O vacancy with added F near the interface of HfO2/SiO2 on Si0.75Ge0.25(001) strained to Si, in amorphous SiO2 on top of Si0.75Ge0.25(001), 0.1 Å away from their boundary, interface 1
functional: TASK
remark: one site in one model; one charge is only metastable; the same calculation in HSE06 missed its lab check
transition level above valence band of Si0.75Ge0.25 (0/-1): -0.11 eV

Ge vacancy near the SiO2/strained Si0.75Ge0.25(001) interface (in-plane lattice parameter of Si), 0.5 Å from interface 1 on the Si0.75Ge0.25 side, at a site with 1 Ge and 3 Si nearest neighbours
functional: TASK
remark: one site in one model; one charge is only metastable; includes a wider rearrangement of the stack; the same calculation in HSE06 missed its lab check
transition level above valence band of Si0.75Ge0.25 (0/-1): 1.58 eV

interstitial hydrogen near the interface of a pseudomorphic Si0.75Ge0.25 layer on Si(001), depth 1.3 Å in Si (interface 1), bonded to 2 Si in charge state +1 and to 1 Si in charge state -1
functional: HISS
remark: one site in one model; a metastable level in HSE06; the same calculation in HSE06 missed its lab check
transition level above valence band of Si0.75Ge0.25 (+1/0): 0.90 eV
transition level above valence band of Si0.75Ge0.25 (0/-1): 0.64 eV